Computed values

Co<sub>2</sub>Cs<sub>2</sub>O<sub>5</sub> in Cmc2<sub>1</sub>
functional: r2SCAN+U
ΔE<sub>f</sub>: -1.21 eV/atom

Al<sub>2</sub>BaS<sub>2</sub>Se<sub>2</sub> in F222
functional: HSE
magnetization M: 0.00 Bohr magnetons per atom

Mn5PtSn2 in P4/mmm, transition: Néel
functional: PBE disordered spins, mean field
molecular-field Néel point from a spin-disorder calculation: 276 K

La<sub>2</sub>O<sub>10</sub>Rb<sub>2</sub>Ti<sub>3</sub> in I4/mmm
functional: r²SCAN
bulk modulus: 101 GPa